Computed values

| Compound | Space group | Method | Result |
|---|---|---|---|
| cubic Ti3AlB | Pm-3m, cubic | DFT (PBE) | formation energy per atom -0.4 eV atom⁻¹ |
| KSnP | P63mc | HSE06@PBE | computed VBM–CBM gap 1.5 eV |